Simulation summary

formula & space group & case & method & remark & result \\
\hline
Fe$_{4}$Hf$_{5}$Nb & #123 & (110) surface plane, 4.4-Å-thick slab & GGA-PBEsol & - & surface energy σ 2.14 J m-2 \\
Al$_{2}$As$_{7}$In$_{5}$ & #119 & $\mathrm{V_{As}}^{0}$ (site 3 of 4), 28-atom supercell & r²SCAN & - & avg. 1NN radial relaxation around the defect (+ outward, − inward) -0.162 Å; greatest distance moved by any host atom 0.755 Å \\
ordered Hf$_{0.5}$Zr$_{0.5}$GeAs & #99 & $\mathrm{P_{As}}$ (5-fold site), 1 out of 8 & r²SCAN+rVV10+SOC & - & electronic DOS in a window of about ±0.4 eV centered on the Fermi energy 0.303 states/eV per atom \\
GeMoZr & #62 & (001) surface plane, 16.6-Å-thick slab & vdW-DF2 & - & calculated bandgap energy 0.00 eV \\
Hf$_{4}$Se$_{9}$SnTe & #8 & - & rVV10 & - & electronic DOS in a window of about ±0.4 eV centered on the Fermi energy 0.197 states/eV per atom \\
BIr$_{6}$Zr$_{2}$ & #123 & $\mathrm{Sc_{Zr}}$, 1 out of 8 & HSE & - & electronic DOS in a window of about ±0.4 eV centered on the Fermi energy 0.277 states/eV per atom \\
SnSSe & P63mc & Ga substituting for Sn, 1 in 8 & HSE06+D3(BJ) & - & calculated electronic gap between occupied and empty levels 0.000 eV \\
Fe$_{3}$O$_{12}$RuSr$_{4}$ & #123 & $\mathrm{V_{Fe}}^{0}$ (site 1 of 3), 40-atom supercell & r²SCAN & doubtful & electronic DOS in a window of about ±0.4 eV centered on the Fermi energy 0.213 states/eV per atom; net spin magnetisation per cell 23.87 μ_B \\
AlBaGa & #187 & (11-20) surface plane, 17.7-Å-thick slab & SCAN+rVV10 & doubtful: it includes the strain energy of another functional's geometry & surface energy σ 0.97 J m-2 \\
In2SeS & P2/m & - & rVV10 & - & calculated widest band gap in the vicinity of the Fermi level 0.609 eV; calculated electronic gap between occupied and empty levels 0.609 eV \\
ordered PbS$_{0.625}$Se$_{0.375}$ & #2 & $\mathrm{V_{S}}^{0}$ (site 2 of 3), 32-atom supercell, referenced to the pure elements & optB88-vdW & doubtful: it includes the strain energy of another functional's geometry & E$_{f}$ 2.65 eV \\
AlGa$_{2}$Rh$_{4}$Y & #166 & (10-10) surface plane, 3.7-Å-thick slab & r²SCAN & - & work function Φ 4.01 eV \\
Ta4VSi & Amm2 & - & GGA-PBEsol & - & average volume per atom 16.2 Å³/atom \\
Al$_{3}$CuPt$_{4}$Sr$_{2}$ & #115 & $\mathrm{Ga_{Al}}$ (4-fold site), 1 out of 12 & r²SCAN & - & substitution energy 0.20 eV \\
BaGaP2O8 & P-3 & Sb substituting for P, 1 in 6 & OFR2 & doubtful: it includes the strain energy of another functional's geometry & substitution energy 4.93 eV \\
AgPt$_{2}$ & #164 & (10-11) surface plane, 13.6-Å-thick slab & HISS & - & work function Φ 5.18 eV \\